First-principles data

According to r2SCAN+D3(BJ), Cd3S2Se (P-3m1) (remark: doubtful: the average over energy may be far from the value at the Fermi level itself, and can even change the other way) has a density of states within about 0.4 eV of the Fermi level of 0.089 states/eV per atom.
At the r²SCAN level, a neutral Ge interstitial in Sn2SiGe3 (P3m1) (24-atom host supercell) shows a density of states within about 0.4 eV of the Fermi level of 0.174 states/eV per atom.
At the GGA-PBE level, a Ga-on-Ge substitution in CeNi2Ge2 (I4/mmm) (doped with 25% gallium) shows a density of states within about 0.4 eV of the Fermi level of 1.607 states/eV per atom.
At the GGA-PBE level, W3Au5 (Im-3m) shows a density of states within about 0.4 eV of the Fermi level of 1.084 states/eV per atom and a highest zone-centre vibration of the computed cell of 157.5 cm⁻¹.
According to GGA-PBEsol, RbNaTa4O12 (F-43m) has a density of states within about 0.4 eV of the Fermi level of 0.547 states/eV per atom.
At the GGA-PBE level, a Zn-on-Tl substitution in BaMg2Tl (Fm-3m) (sublattice concentration 1/8) shows a density of states within about 0.4 eV of the Fermi level of 0.412 states/eV per atom.
According to r²SCAN, a neutral Al vacancy (14-fold site) in LuCu4Al8 (Immm) (26-atom cell) has a density of states within about 0.4 eV of the Fermi level of 0.247 states/eV per atom.
At the PBE+U level, F substituting for O (6-fold site) in BaFe2PbO6 (P4/mmm) (16.7% F) shows a density of states within about 0.4 eV of the Fermi level of 0.167 states/eV per atom, a spin polarisation near the Fermi level of 68.06 %, a net spin moment of the cell of 9.012 μB and a largest spin moment on one atom of 4.010 μB.
At the r²SCAN level, Ca2VTaO6 (P4/mmm) shows a density of states within about 0.4 eV of the Fermi level of 0.163 states/eV per atom, a spin polarisation near the Fermi level of 93.35 % and a largest spin moment on one atom of 1.730 μB.
According to GGA-PBEsol, FePtPd2Ni4 (Pmm2) (under -0.5% of biaxial strain in the (010) plane ({100} on the underlying tetragonal axes)) has a density of states within about 0.4 eV of the Fermi level of 1.103 states/eV per atom, a spin polarisation near the Fermi level of -42.50 % and a largest spin moment on one atom of 2.895 μB.
According to GGA-PBE, the (010) surface of MnP-type PdGe (Pnma) (7.1 Å film) has a density of states within about 0.4 eV of the Fermi level of 0.436 states/eV per atom.
At the rev-vdW-DF2 level, SnPtTe4 (P2/m) shows a density of states within about 0.4 eV of the Fermi level of 0.406 states/eV per atom.
At the GGA-PBE level, Ga substituting for Si in HfNi2Si2 (I4/mmm) (under -1.6% of biaxial strain in the (001) plane, 25% Ga) shows a density of states within about 0.4 eV of the Fermi level of 0.624 states/eV per atom.
At the DFT-LDA level, a neutral interstitial B atom in TiMoN2 (P-3m1) (36-atom host supercell) shows a density of states within about 0.4 eV of the Fermi level of 0.299 states/eV per atom.
At the PW91 level, P substituting for C (site 2 of 3) in WTi4C5 (R-3m) (20% P) shows a density of states within about 0.4 eV of the Fermi level of 0.364 states/eV per atom.
At the DFT-LDA level, AlGaSb2 (C222) shows a density of states within about 0.4 eV of the Fermi level of 0.377 states/eV per atom.
At the r2SCAN+rVV10 level, modderite (CoAs) shows a density of states within about 0.4 eV of the Fermi level of 0.430 states/eV per atom, a spin polarisation near the Fermi level of 24.63 % and a largest spin moment on one atom of 0.375 μB.
According to PBE+D3(BJ), a neutral vacancy on the Se sublattice (site 2 of 3) in TaMoSSe3 (P3m1) (24-atom host supercell) (remark: doubtful) has a density of states within about 0.4 eV of the Fermi level of 0.512 states/eV per atom.
According to r2SCAN+D3(BJ), a P-on-Se substitution in PtSeTe (P3m1) (doped with 16.7% phosphorus) has a density of states within about 0.4 eV of the Fermi level of 0.244 states/eV per atom.
At the GGA-PBEsol level, LuCuAuIn (F-43m) shows a density of states within about 0.4 eV of the Fermi level of 0.349 states/eV per atom, a shear modulus (Hill average) of 30.52 GPa, a Young's modulus (Hill average) of 83.74 GPa, a highest zone-centre vibration of the computed cell of 131.9 cm⁻¹, a Drude plasma energy (mean over directions) of 5.532 eV and a resistivity times mean free path, ρλ (mean over directions) of 12.91 10⁻¹⁶ Ω m².
According to r2SCAN+SOC, a Pd-on-Ni substitution (site 3 of 3) in PtNi3Si4 (Pm) (doped with 8.33% palladium) has a density of states within about 0.4 eV of the Fermi level of 0.291 states/eV per atom.
At the GGA-PBEsol level, a neutral vacancy on the Ni sublattice in NiAl2O4 (Fddd) (28-atom host supercell) shows a density of states within about 0.4 eV of the Fermi level of 0.285 states/eV per atom, a spin polarisation near the Fermi level of -76.81 %, a net spin moment of the cell of 8 μB and a largest spin moment on one atom of 1.722 μB.
At the DFT-LDA level, TiTaW2 (P-3m1) shows a density of states within about 0.4 eV of the Fermi level of 1.022 states/eV per atom.
At the GGA-PBEsol level, a neutral Ti vacancy (site 2 of 2) in HfTi3Si8 (Amm2) (36-atom cell) shows a density of states within about 0.4 eV of the Fermi level of 0.267 states/eV per atom.
According to GGA-PBEsol, a Mg-on-Zn substitution (next to 8 Al and 4 Zn) in Zn3Al5 (P2/m) (sublattice concentration 1/12) (remark: doubtful: the k-mesh, or the interpolation on it, may be too coarse) has a density of states within about 0.4 eV of the Fermi level of 0.328 states/eV per atom.
According to rev-vdW-DF2, a Bi-on-Mo substitution in TiMoS2Te2 (P-6m2) (doped with 11.1% bismuth) has a density of states within about 0.4 eV of the Fermi level of 0.581 states/eV per atom.
At the DFT-LDA level, a Bi-on-Ta substitution in TaWCN (Pmm2) (doped with 25% bismuth) shows a density of states within about 0.4 eV of the Fermi level of 0.280 states/eV per atom.
According to DFT-LDA, an Al-on-Si substitution (site 6 of 7) in W3MoGeSi7 (Pm) (doped with 14.3% aluminum) has a density of states within about 0.4 eV of the Fermi level of 0.251 states/eV per atom.
According to PBE+D3(BJ), Sn2TeSe3 (C2/m) has a density of states within about 0.4 eV of the Fermi level of 0.260 states/eV per atom.
According to GGA-PBEsol, HfCoNiSi2 (I-4m2) has a density of states within about 0.4 eV of the Fermi level of 0.663 states/eV per atom.
According to r²SCAN, LaPt5 (P6/mmm) has a density of states within about 0.4 eV of the Fermi level of 0.610 states/eV per atom.
At the GGA-PBEsol level, TaNbWSi6 (P2) shows a density of states within about 0.4 eV of the Fermi level of 0.300 states/eV per atom.